| crystal | space group | system | method | remark | result |
|---|---|---|---|---|---|
| HfPt2Ni | I4/mmm | - | HSE06 hybrid DFT | - | density of electronic states g(E) within roughly 0.2 eV on either side of the Fermi level 0.301 states/eV per atom; mean Fermi velocity ⟨vF⟩ 6.138 10⁵ m/s; Hill-averaged shear modulus GH 99.79 GPa; E_VRH 261.3 GPa; C11 308.9 GPa; C12 184.7 GPa |
| NbNi2Al | No. 123 | on the lattice of NbPd2Al | GGA-PBEsol | - | density of electronic states g(E) within roughly 0.2 eV on either side of the Fermi level 0.871 states/eV per atom; mean Fermi velocity ⟨vF⟩ 3.659 10⁵ m/s; Hill-averaged shear modulus GH 51.93 GPa; E_VRH 130.5 GPa; C11 163.8 GPa; C12 52.35 GPa |
| TiCu2Al | No. 123 | - | r2SCAN meta-GGA | - | density of electronic states g(E) within roughly 0.2 eV on either side of the Fermi level 0.463 states/eV per atom; mean Fermi velocity ⟨vF⟩ 5.908 10⁵ m/s; spin polarisation in the vicinity of the Fermi level 9.96 %; maximum atom-resolved spin moment 0.762 μ_B |
| PbSnZn2Te4 | No. 12 | - | r2SCAN meta-GGA | - | density of electronic states g(E) within roughly 0.2 eV on either side of the Fermi level 0.210 states/eV per atom |
| Ir5Ni3 | No. 119 | -1.6% biaxial strain in the (001) plane | HSE06 hybrid DFT | - | density of electronic states g(E) within roughly 0.2 eV on either side of the Fermi level 0.914 states/eV per atom; energy difference ΔE with respect to the unstrained lattice 10.15 meV/atom; average in-plane stress (tensile positive) -8.425 GPa |
| LaY3Co2In2 | No. 8 | -1% biaxial strain in the (001) plane | r2SCAN meta-GGA | - | density of electronic states g(E) within roughly 0.2 eV on either side of the Fermi level 0.651 states/eV per atom; energy difference ΔE with respect to the unstrained lattice 2.016 meV/atom; average in-plane stress (tensile positive) -1.201 GPa |
| Ce2N2Cl5 | No. 65 | at 4 GPa | optB88-vdW | doubtful: the run may have ended in a false, metastable or unconverged electronic or spin state | density of electronic states g(E) within roughly 0.2 eV on either side of the Fermi level 1.673 states/eV per atom |
| Mn2Fe5Pt3 | No. 10 | - | r2SCAN meta-GGA | - | density of electronic states g(E) within roughly 0.2 eV on either side of the Fermi level 0.543 states/eV per atom; spin polarisation in the vicinity of the Fermi level -31.81 %; maximum atom-resolved spin moment 3.356 μ_B |
| Nb2V2C3N | No. 166 | - | r2SCAN meta-GGA | - | density of electronic states g(E) within roughly 0.2 eV on either side of the Fermi level 0.383 states/eV per atom; Hill-averaged shear modulus GH 187.2 GPa; E_VRH 467.2 GPa; C11 560.1 GPa; C12 169.7 GPa; C13 193.2 GPa |
| ScAu4Sn | No. 216 | on the lattice of ScCu4Sn | r2SCAN-L | - | density of electronic states g(E) within roughly 0.2 eV on either side of the Fermi level 0.637 states/eV per atom |
| ErZrCo2 | No. 38 | - | GGA-PBEsol | - | density of electronic states g(E) within roughly 0.2 eV on either side of the Fermi level 2.210 states/eV per atom; mean Fermi velocity ⟨vF⟩ 0.943 10⁵ m/s; spin polarisation in the vicinity of the Fermi level -67.58 %; maximum atom-resolved spin moment 2.630 μ_B; energy relative to the P4/mmm phase 69.16 meV/atom |
| ordered NiSi0.5Ge0.5 | No. 225 | - | DFT-LDA | - | density of electronic states g(E) within roughly 0.2 eV on either side of the Fermi level 0.380 states/eV per atom; mean Fermi velocity ⟨vF⟩ 6.558 10⁵ m/s |
| Rh4Zn3As | No. 139 | - | r2SCAN+SOC | - | density of electronic states g(E) within roughly 0.2 eV on either side of the Fermi level 0.240 states/eV per atom |
| Ba3BiAs4 | Immm | +0.75% uniaxial strain along [001] | r2SCAN+SOC | - | density of electronic states g(E) within roughly 0.2 eV on either side of the Fermi level 0.378 states/eV per atom |
| MgCd2Zn6 | C2/m | - | HSE06 hybrid DFT | - | density of electronic states g(E) within roughly 0.2 eV on either side of the Fermi level 0.213 states/eV per atom |
| Hf3Ga3Al2 | No. 47 | on the lattice of Ti3Ga3Al2 | mBEEF | - | density of electronic states g(E) within roughly 0.2 eV on either side of the Fermi level 0.405 states/eV per atom |